Crystal	Symmetry	System	experimental value	Method	Result
AgCuCdSnSeS3	P1, #1	+3% equibiaxial strain in (010)	-	HISS	calculated smallest direct gap 1.560 eV; energy relative to the unstrained structure 10.03 meV per atom; half-trace of the in-plane stress tensor (compression negative) 2.257 GPa
MgSc2Se2Te2	P1, #1	-	-	HSE06	calculated smallest direct gap 2.764 eV
AlInO3	P63/mmc	-	-	HSE06	calculated smallest direct gap 3.300 eV
Ta2W2O11	R-3m, #166	-	-	DD-r2SCANH	calculated smallest direct gap 5.399 eV
W3Te5S	Cm, #8	-	-	HSE06	calculated smallest direct gap 1.478 eV
Tl2PbI4	C2/m, #12	-	-	LDA	calculated smallest direct gap 1.843 eV
In2AlGaB2N6	P1, #1	external pressure of 4.5 GPa	-	r2SCAN	calculated smallest direct gap 2.443 eV
GaAlPSb	Pmm2, #25	-	-	LDA	calculated smallest direct gap 0.393 eV
BeCd2ZnTe4	R3m, #160	-	-	HSE06	calculated smallest direct gap 1.923 eV
SrPb3S4	R-3m, #166	-1% [1-100] uniaxial strain	-	r2SCAN+rVV10	calculated smallest direct gap 1.169 eV
TlTeS	P1, #1	+2.25% equibiaxial strain in (001)	-	HSE06	calculated smallest direct gap 1.681 eV
Ba3Zn3AsP2H3	R3, #146	-	-	PBE0	calculated smallest direct gap 2.997 eV
wurtzite CdS	-	-1% [0001] uniaxial strain	unstrained CdS (greenockite, P63mc): band gap = 2.4 eV	LDA	calculated smallest direct gap 0.923 eV
NaZnSH	R-3m	-	-	DSH	calculated smallest direct gap 5.100 eV
H4GeNCl3	R3	-	-	GW (G₀W₀@HSE06)	calculated smallest direct gap 5.069 eV
TeSe2	P41212	-	-	TASK	calculated smallest direct gap 1.425 eV